Co2Ni2Zn in I4/mmm, pair: Co Ni | PET-OMATPES scaled to r²SCAN, in a cluster expansion on structures that the potential relaxed and DFT didn't (remark: or higher) | temperature of complete disorder from a cluster expansion fitted to a machine-learned potential and scaled to DFT: 4000 K